DFT results

Task: estimate the SG4 result for Ca3Au2Mg2Sb4 [P-3m1].
Answer: average volume per atom 26 A^3/atom

Task: estimate the r²SCAN result for Ta2WMo5 [I4/mmm].
Answer: average volume per atom 16 A^3/atom

Task: estimate the PET-OMat-S (machine-learned potential) result for tetragonal YGe2 [I4_1/amd, #141] (-1% biaxial strain in the (001) plane).
Answer: average volume per atom 22 A^3/atom

Q: What does r²SCAN+D3(BJ) give for ZrS3 [P21/m] (-2.25% uniaxial strain along [001])?
A: The average volume per atom is 20 A^3/atom.

Q: What does SevenNet-l3i5 (machine-learned potential) give for orthorhombic Ag2ZnGeS2Se2 [Fmm2, #42]?
A: The average volume per atom is 24 A^3/atom.

Q: What does rev-vdW-DF2 give for monoclinic CuInBr4 [C2/m, #12]?
A: The average volume per atom is 27 A^3/atom.

Q: What does MACE-MPA-0 (machine-learned potential) give for cubic VWMnGe [F-43m, #216] (remark: not the ground state)?
A: The average volume per atom is 14 A^3/atom.

Q: What does GGA-PBEsol give for tetragonal Sc2FeAl4Sn2 [I4/mmm, #139]?
A: The average volume per atom is 19 A^3/atom.